{"compound": "Tm2S3", "space_group": "R-3c", "system": "holes", "method": "HSE", "Seebeck coefficient at 900 K and a carrier concentration of 1e+18 cm⁻³ [uV/K]": 760, "Seebeck coefficient at 900 K and a carrier concentration of 1e+19 cm⁻³ [uV/K]": 562, "Seebeck coefficient at 900 K and a carrier concentration of 1e+20 cm⁻³ [uV/K]": 366, "Seebeck coefficient at 900 K and a carrier concentration of 1e+21 cm⁻³ [uV/K]": 185}
{"compound": "Hf3GeO8", "space_group": "I-42m", "system": "holes", "method": "r²SCAN + spin-orbit coupling", "Seebeck coefficient at 900 K and a carrier concentration of 1e+18 cm⁻³ [uV/K]": 855, "Seebeck coefficient at 900 K and a carrier concentration of 1e+19 cm⁻³ [uV/K]": 657, "Seebeck coefficient at 900 K and a carrier concentration of 1e+20 cm⁻³ [uV/K]": 459, "Seebeck coefficient at 900 K and a carrier concentration of 1e+21 cm⁻³ [uV/K]": 263}
{"compound": "lanthanum selenide (LaSe2)", "space_group": "P2_1/c", "system": "holes in the valence band", "method": "HSE06 + spin-orbit coupling", "Seebeck coefficient at 900 K and a carrier concentration of 1e+18 cm⁻³ [uV/K]": 330, "Seebeck coefficient at 900 K and a carrier concentration of 1e+19 cm⁻³ [uV/K]": 445, "Seebeck coefficient at 900 K and a carrier concentration of 1e+20 cm⁻³ [uV/K]": 259, "Seebeck coefficient at 900 K and a carrier concentration of 1e+21 cm⁻³ [uV/K]": 70}
{"compound": "strontium bromide (SrBr2)", "space_group": "Pnma", "system": "mobile electrons", "method": "r²SCAN + spin-orbit coupling", "Seebeck coefficient at 900 K and a carrier concentration of 1e+18 cm⁻³ [uV/K]": -568, "Seebeck coefficient at 900 K and a carrier concentration of 1e+19 cm⁻³ [uV/K]": -374, "Seebeck coefficient at 900 K and a carrier concentration of 1e+20 cm⁻³ [uV/K]": -215, "Seebeck coefficient at 900 K and a carrier concentration of 1e+21 cm⁻³ [uV/K]": -130}
{"compound": "Ba2ZnSc(BO3)3", "space_group": "P-1", "system": "mobile electrons", "method": "r²SCAN + spin-orbit coupling", "Seebeck coefficient at 900 K and a carrier concentration of 1e+18 cm⁻³ [uV/K]": -614, "Seebeck coefficient at 900 K and a carrier concentration of 1e+19 cm⁻³ [uV/K]": -417, "Seebeck coefficient at 900 K and a carrier concentration of 1e+20 cm⁻³ [uV/K]": -226, "Seebeck coefficient at 900 K and a carrier concentration of 1e+21 cm⁻³ [uV/K]": -72}
{"compound": "Ga2Si2O7", "space_group": "P21/c", "system": "electrons", "method": "HSE06 + spin-orbit coupling", "Seebeck coefficient at 900 K and a carrier concentration of 1e+18 cm⁻³ [uV/K]": -520, "Seebeck coefficient at 900 K and a carrier concentration of 1e+19 cm⁻³ [uV/K]": -324, "Seebeck coefficient at 900 K and a carrier concentration of 1e+20 cm⁻³ [uV/K]": -145}
{"compound": "BaYAgSe2S", "space_group": "Cmcm", "system": "holes", "method": "r²SCAN + spin-orbit coupling", "Seebeck coefficient at 900 K and a carrier concentration of 1e+18 cm⁻³ [uV/K]": 656, "Seebeck coefficient at 900 K and a carrier concentration of 1e+19 cm⁻³ [uV/K]": 459, "Seebeck coefficient at 900 K and a carrier concentration of 1e+20 cm⁻³ [uV/K]": 271, "Seebeck coefficient at 900 K and a carrier concentration of 1e+21 cm⁻³ [uV/K]": 126}
{"compound": "Cu3POSe3", "space_group": "Cm", "system": "holes", "method": "HSE06 + spin-orbit coupling", "Seebeck coefficient at 900 K and a carrier concentration of 1e+18 cm⁻³ [uV/K]": 600, "Seebeck coefficient at 900 K and a carrier concentration of 1e+19 cm⁻³ [uV/K]": 403, "Seebeck coefficient at 900 K and a carrier concentration of 1e+20 cm⁻³ [uV/K]": 218, "Seebeck coefficient at 900 K and a carrier concentration of 1e+21 cm⁻³ [uV/K]": 87}
{"compound": "NaSi", "space_group": "C2/c", "system": "electrons", "method": "HSE06 + spin-orbit coupling", "Seebeck coefficient at 900 K and a carrier concentration of 1e+18 cm⁻³ [uV/K]": -698, "Seebeck coefficient at 900 K and a carrier concentration of 1e+19 cm⁻³ [uV/K]": -500, "Seebeck coefficient at 900 K and a carrier concentration of 1e+20 cm⁻³ [uV/K]": -305, "Seebeck coefficient at 900 K and a carrier concentration of 1e+21 cm⁻³ [uV/K]": -131}
{"compound": "Bi(BF4)3", "space_group": "P6_3/m", "system": "holes in the valence band", "method": "r²SCAN + spin-orbit coupling", "remark": "The holes are so heavy that they may hop rather than move in bands, which the calculation assumes", "Seebeck coefficient at 900 K and a carrier concentration of 1e+18 cm⁻³ [uV/K]": 844, "Seebeck coefficient at 900 K and a carrier concentration of 1e+19 cm⁻³ [uV/K]": 646, "Seebeck coefficient at 900 K and a carrier concentration of 1e+20 cm⁻³ [uV/K]": 447, "Seebeck coefficient at 900 K and a carrier concentration of 1e+21 cm⁻³ [uV/K]": 247}
{"compound": "magnesium zinc selenide (MgZn3Se4)", "space_group": "I-42m", "system": "mobile electrons", "method": "HSE06 + spin-orbit coupling", "Seebeck coefficient at 900 K and a carrier concentration of 1e+18 cm⁻³ [uV/K]": -401, "Seebeck coefficient at 900 K and a carrier concentration of 1e+19 cm⁻³ [uV/K]": -212, "Seebeck coefficient at 900 K and a carrier concentration of 1e+20 cm⁻³ [uV/K]": -73}
{"compound": "CsNa2BO3", "space_group": "Pmmn", "system": "holes in the valence band", "method": "HSE06 + spin-orbit coupling", "Seebeck coefficient at 900 K and a carrier concentration of 1e+18 cm⁻³ [uV/K]": 827, "Seebeck coefficient at 900 K and a carrier concentration of 1e+19 cm⁻³ [uV/K]": 628, "Seebeck coefficient at 900 K and a carrier concentration of 1e+20 cm⁻³ [uV/K]": 430, "Seebeck coefficient at 900 K and a carrier concentration of 1e+21 cm⁻³ [uV/K]": 230}
{"compound": "In2Te2S", "space_group": "Imm2", "system": "holes in the valence band", "method": "HSE06 + spin-orbit coupling", "Seebeck coefficient at 900 K and a carrier concentration of 1e+18 cm⁻³ [uV/K]": 643, "Seebeck coefficient at 900 K and a carrier concentration of 1e+19 cm⁻³ [uV/K]": 447, "Seebeck coefficient at 900 K and a carrier concentration of 1e+20 cm⁻³ [uV/K]": 266, "Seebeck coefficient at 900 K and a carrier concentration of 1e+21 cm⁻³ [uV/K]": 133}
{"compound": "cubic CsPbF3", "space_group": "Pm-3m", "system": "electrons", "method": "HSE06 + spin-orbit coupling", "Seebeck coefficient at 900 K and a carrier concentration of 1e+18 cm⁻³ [uV/K]": -520, "Seebeck coefficient at 900 K and a carrier concentration of 1e+19 cm⁻³ [uV/K]": -324, "Seebeck coefficient at 900 K and a carrier concentration of 1e+20 cm⁻³ [uV/K]": -147}
{"compound": "Ba3Si2B6O16", "space_group": "P-1", "system": "mobile electrons", "method": "r²SCAN + spin-orbit coupling", "Seebeck coefficient at 900 K and a carrier concentration of 1e+18 cm⁻³ [uV/K]": -596, "Seebeck coefficient at 900 K and a carrier concentration of 1e+19 cm⁻³ [uV/K]": -398, "Seebeck coefficient at 900 K and a carrier concentration of 1e+20 cm⁻³ [uV/K]": -213, "Seebeck coefficient at 900 K and a carrier concentration of 1e+21 cm⁻³ [uV/K]": -85}
{"compound": "AgGeSbO5", "space_group": "C2/c", "system": "mobile electrons", "method": "HSE06 + spin-orbit coupling", "Seebeck coefficient at 900 K and a carrier concentration of 1e+18 cm⁻³ [uV/K]": -489, "Seebeck coefficient at 900 K and a carrier concentration of 1e+19 cm⁻³ [uV/K]": -294, "Seebeck coefficient at 900 K and a carrier concentration of 1e+20 cm⁻³ [uV/K]": -122}
{"compound": "Cu2CdSiTe2Se2", "space_group": "Fmm2", "system": "holes in the valence band", "method": "HSE06 + spin-orbit coupling", "Seebeck coefficient at 900 K and a carrier concentration of 1e+18 cm⁻³ [uV/K]": 650, "Seebeck coefficient at 900 K and a carrier concentration of 1e+19 cm⁻³ [uV/K]": 462, "Seebeck coefficient at 900 K and a carrier concentration of 1e+20 cm⁻³ [uV/K]": 281, "Seebeck coefficient at 900 K and a carrier concentration of 1e+21 cm⁻³ [uV/K]": 136}
{"compound": "yttrium scandium oxide (Y3ScO6)", "space_group": "R-3", "system": "holes in the valence band", "method": "HSE06 + spin-orbit coupling", "remark": "The holes are so heavy that they may hop rather than move in bands, which the calculation assumes", "Seebeck coefficient at 900 K and a carrier concentration of 1e+18 cm⁻³ [uV/K]": 876, "Seebeck coefficient at 900 K and a carrier concentration of 1e+19 cm⁻³ [uV/K]": 678, "Seebeck coefficient at 900 K and a carrier concentration of 1e+20 cm⁻³ [uV/K]": 480, "Seebeck coefficient at 900 K and a carrier concentration of 1e+21 cm⁻³ [uV/K]": 282}
{"compound": "magnesium fluoride (MgF2)", "space_group": "Pa-3", "system": "holes in the valence band", "method": "HSE06 + spin-orbit coupling", "remark": "The holes are so heavy that they may hop rather than move in bands, which the calculation assumes", "Seebeck coefficient at 900 K and a carrier concentration of 1e+18 cm⁻³ [uV/K]": 927, "Seebeck coefficient at 900 K and a carrier concentration of 1e+19 cm⁻³ [uV/K]": 729, "Seebeck coefficient at 900 K and a carrier concentration of 1e+20 cm⁻³ [uV/K]": 530, "Seebeck coefficient at 900 K and a carrier concentration of 1e+21 cm⁻³ [uV/K]": 332}
{"compound": "Na5GaGe2", "space_group": "P21/m", "system": "holes", "method": "r²SCAN + spin-orbit coupling", "remark": "The undoped crystal's own electrons and holes change the coefficient by 10 μV/K or more up to 10¹⁹ per cm³ at 600 K and up to 10²⁰ at 900 K, and the second set's often at heavier doping and lower temperature too. Those values, of which some even have their sign reversed, hang on the gap, and on giving electrons and holes the same relaxation time. r2SCAN usually makes a gap too narrow. HSE06 gives these bands a gap of 0.38 eV", "Seebeck coefficient at 900 K and a carrier concentration of 1e+18 cm⁻³ [uV/K]": -187, "Seebeck coefficient at 900 K and a carrier concentration of 1e+19 cm⁻³ [uV/K]": -15, "Seebeck coefficient at 900 K and a carrier concentration of 1e+20 cm⁻³ [uV/K]": 338, "Seebeck coefficient at 900 K and a carrier concentration of 1e+21 cm⁻³ [uV/K]": 177}
{"compound": "strontium tungsten oxide (Sr3W2O9)", "space_group": "C2/c", "system": "mobile electrons", "method": "r²SCAN + spin-orbit coupling", "Seebeck coefficient at 900 K and a carrier concentration of 1e+18 cm⁻³ [uV/K]": -719, "Seebeck coefficient at 900 K and a carrier concentration of 1e+19 cm⁻³ [uV/K]": -521, "Seebeck coefficient at 900 K and a carrier concentration of 1e+20 cm⁻³ [uV/K]": -327, "Seebeck coefficient at 900 K and a carrier concentration of 1e+21 cm⁻³ [uV/K]": -161}
{"compound": "SbTeI", "space_group": "C2/m", "system": "holes in the valence band", "method": "r²SCAN + spin-orbit coupling", "remark": "The undoped crystal's own electrons and holes change the coefficient by 10 μV/K or more up to 10¹⁹ per cm³ at 900 K, and the second set's often at heavier doping and lower temperature too. Those values hang on the gap, and on giving electrons and holes the same relaxation time. r2SCAN usually makes a gap too narrow. HSE06 gives these bands a gap of 1.04 eV", "Seebeck coefficient at 900 K and a carrier concentration of 1e+18 cm⁻³ [uV/K]": 38, "Seebeck coefficient at 900 K and a carrier concentration of 1e+19 cm⁻³ [uV/K]": 499, "Seebeck coefficient at 900 K and a carrier concentration of 1e+20 cm⁻³ [uV/K]": 330, "Seebeck coefficient at 900 K and a carrier concentration of 1e+21 cm⁻³ [uV/K]": 156}
{"compound": "copper tungsten selenide (Cu2WSe4)", "space_group": "I-42m", "system": "holes in the valence band", "method": "r²SCAN + spin-orbit coupling", "remark": "The undoped crystal's own electrons and holes change the coefficient by 10 μV/K or more up to 10¹⁸ per cm³ at 900 K, and the second set's often at heavier doping and lower temperature too. Those values hang on the gap, and on giving electrons and holes the same relaxation time. r2SCAN usually makes a gap too narrow. HSE06 gives these bands a gap of 1.89 eV", "Seebeck coefficient at 900 K and a carrier concentration of 1e+18 cm⁻³ [uV/K]": 732, "Seebeck coefficient at 900 K and a carrier concentration of 1e+19 cm⁻³ [uV/K]": 546, "Seebeck coefficient at 900 K and a carrier concentration of 1e+20 cm⁻³ [uV/K]": 349, "Seebeck coefficient at 900 K and a carrier concentration of 1e+21 cm⁻³ [uV/K]": 163}
{"compound": "LiSr3SbO6", "space_group": "R-3c", "system": "electrons", "method": "r²SCAN + spin-orbit coupling", "Seebeck coefficient at 900 K and a carrier concentration of 1e+18 cm⁻³ [uV/K]": -528, "Seebeck coefficient at 900 K and a carrier concentration of 1e+19 cm⁻³ [uV/K]": -332, "Seebeck coefficient at 900 K and a carrier concentration of 1e+20 cm⁻³ [uV/K]": -151}